| crystal | system | theory | remark | initial-state O 1s binding-energy shift (relative to its element's mean in the defect-free film) [eV] | initial-state O 1s binding-energy shift (relative to the same atom without the defect) [eV] |
|---|---|---|---|---|---|
| amorphous Ga-Zn-O with Ga:Zn = 2:1 | O atom (bonded to 2 Ga and 2 Zn; 2.72 Å from the defect) at an O vacancy (charge 0; the missing O was bonded to 2 Ga and 1 Zn; nearest metals Ga at 1.5 Å, Ga at 1.5 Å, Zn at 2.3 Å, Ga at 2.9 Å and Ga at 3.3 Å) | r2SCAN | not checked against measurements; a learned potential made the glass; with the core hole its sign may differ | -0.01 | 0.05 |
| amorphous Ga-Zn oxide (Ga:Zn = 1:1) | O atom (bonded to 3 Ga; 3.64 Å from the defect) at interstitial H (charge -1; as a hydroxyl; nearest metals Zn at 2.5 Å, Ga at 2.5 Å, Zn at 2.5 Å, Ga at 2.6 Å and Ga at 3.0 Å) | r2SCAN | not checked against measurements; a learned potential made the glass; metals trap two of the electrons; includes a lasting rearrangement of the glass; without the cell's charged background, about 0.2 eV higher per unit of positive charge; with the core hole its sign may differ | 0.20 | 0.05 |
| amorphous In-Ga-O with In:Ga = 1:2 | O atom (neighbours Ga at 1.86 Å (which has 4 O), Ga at 1.89 Å (5 O), In at 2.10 Å (5 O); 2.72 Å from the defect) at an O vacancy (charge 0; the missing O was bonded to 2 Ga; nearest metals Ga at 1.6 Å, Ga at 1.7 Å, Ga at 2.6 Å, In at 3.3 Å and In at 3.5 Å) | r2SCAN | not checked against measurements; a learned potential made the glass; with the core hole its sign may differ | 0.21 | 0.15 |
| amorphous In-Zn-O with In:Zn = 1:2 | O atom (bonded to 2 In and 2 Zn; 3.35 Å from the defect) at an O vacancy holding one H (charge -1; as H on metal; the missing O was bonded to 3 In and 2 Zn; nearest metals In at 1.8 Å, Zn at 2.1 Å, In at 2.3 Å, In at 2.8 Å and Zn at 2.9 Å) | r2SCAN | not checked against measurements; a learned potential made the glass; it may ionize in a larger cell; metals trap two of the electrons, and in HSE06 such forms are almost never as stable as charge +1; without the cell's charged background, about 0.2 eV higher per unit of positive charge; with the core hole its sign may differ | 0.23 | 0.27 |
| amorphous 1:4:1 indium-gallium-zinc oxide | O atom (bonded to 1 In and 3 Ga; 3.14 Å from the defect) at an O vacancy (charge +2; the missing O was bonded to 1 In and 2 Ga; nearest metals Ga at 2.6 Å, In at 2.6 Å, Ga at 2.8 Å, Ga at 3.0 Å and Ga at 3.2 Å) | r2SCAN | not checked against measurements; a learned potential made the glass; without the cell's charged background, about 0.2 eV higher per unit of positive charge; with the core hole its sign may differ | 0.17 | 0.19 |
| amorphous 1:2:1 indium-gallium-zinc oxide | O atom (bonded to 1 In, 1 Ga and 1 Zn; 2.44 Å from the defect) at interstitial H (charge -1; as H on metal; nearest metals Ga at 1.6 Å, Ga at 1.8 Å, Ga at 2.8 Å, In at 3.0 Å and Ga at 3.2 Å) | r2SCAN | not checked against measurements; a learned potential made the glass; usually not the lowest form at this charge; without the cell's charged background, about 0.2 eV higher per unit of positive charge; with the core hole its sign may differ | -0.20 | -0.29 |
| amorphous In-Zn-O with In:Zn = 1:1 | O atom (bonded to 3 In and 1 Zn; 3.41 Å from the defect) at an O vacancy with one H 2.2 Å away (charge -1; as H on metal; the missing O was bonded to 2 In and 1 Zn; the metals nearest to the vacant site are In at 1.6 Å, In at 1.8 Å, Zn at 2.3 Å, In at 3.2 Å and In at 3.3 Å) | r2SCAN | not checked against measurements; a learned potential made the glass; the structure isn't a minimum in HSE06; it may ionize in a larger cell; metals trap two of the electrons, and in HSE06 such forms are almost never as stable as charge +1; without the cell's charged background, about 0.2 eV higher per unit of positive charge; with the core hole its sign may differ | -0.06 | -0.02 |
| amorphous In-Zn oxide (In:Zn = 2:1) | O atom (bonded to 3 In and 1 Zn; to 2 In and 2 Zn without the defect; 2.44 Å from the defect) at an O vacancy holding one H (charge +1; as H on metal; the missing O was bonded to 2 In and 2 Zn; nearest metals Zn at 1.8 Å, Zn at 2.0 Å, In at 2.1 Å, In at 3.0 Å and In at 3.7 Å) | r2SCAN | not checked against measurements; a learned potential made the glass; includes a lasting rearrangement of the glass; without the cell's charged background, about 0.2 eV higher per unit of positive charge; with the core hole its sign may differ | 0.07 | 0.21 |